{"formula": "α-cristobalite SiO2(101) with 4.9 single silanols per nm²", "case": "reaction O-TaCl4* + AlEt3 → O-TaEtCl3* + AlEt2Cl (ligand swap with a co-reactant; following O-H* + TaCl5 → O-TaCl4* + HCl; the grafted Ta is bonded to one O and one OH of the surface), 1.63 nm² cell", "xc": "r2SCAN+rVV10", "Bader partial charge of the reacting tantalum atom at the transition state [e]": 2.67, "Bader partial charge of the reacting chlorine atom at the transition state [e]": -0.75, "Bader partial charge of the reacting aluminum atom at the transition state [e]": 2.36, "Bader partial charge of the reacting carbon atom at the transition state [e]": -0.58}